First-principles data

Compound, Symmetry, System, Method, Result
Cd1 S3 Se3 Zn5, "P3m1, #156", -, GGA-PBEsol, c13 42.43 GPa; c33 124.0 GPa; c44 23.96 GPa; Poisson's ratio ν_H in the Hill approximation 0.320; longitudinal sound speed in the polycrystalline material 4.613 km/s; isotropic aggregate V_S 2.374 km/s
Al2 Ga1 N3, "P3m1, #156", "+2% biaxial strain in (0001), no Poisson relaxation", r²SCAN, strain-induced change in total energy 13.37 meV atom⁻¹; average of the two in-plane principal stresses (tension taken as positive) 9.814 GPa